Computed values

- 2H-SiC (P63mc), under -0.75% of biaxial strain in the (0001) plane: DFT-LDA computed largest eigenvalue gap in the neighborhood of the Fermi level 2.041 eV, computed electronic gap between occupied and empty levels 2.041 eV; vs experiment: unstrained SiC (2H, P63mc): band gap 3.33 eV